Computed values

formula & case & method & remark & activation energy of the vacancy hop relative to that of Zr itself (difference in barriers minus vacancy binding) [eV] \\
\hline
amorphous Ru$_{50}$Zr$_{50}$ with one Zr atom replaced by B & site average & PBEsol on r²SCAN geometries & the same calculation in r2SCAN missed its lab check; a learned potential made the glass; some hops differ from the host atom's; only 1 site gave a value; sites were chosen for an easy hop of the host's atom & 0.51 \\
Si on Zr's site in amorphous Ru50Zr50 & mean over sites & RPBE on r²SCAN geometries & the same calculation in r2SCAN missed its lab check; a learned potential made the glass; only 1 site gave a value; sites were chosen for an easy hop of the host's atom & -0.13 \\
amorphous Ru$_{50}$Zr$_{50}$ with one Zr atom replaced by Sb & site average & RPBE on r²SCAN geometries & the same calculation in r2SCAN missed its lab check; a learned potential made the glass; only 1 site gave a value; sites were chosen for an easy hop of the host's atom & -0.33 \\
amorphous ZrB$_{2}$ with one Zr atom replaced by Pt & site average & PBEsol on r²SCAN geometries & not checked against measurements; a learned potential made the glass; some hops differ from the host atom's; some hops end in hardly any well; sites were chosen for an easy hop of the host's atom & -0.61 \\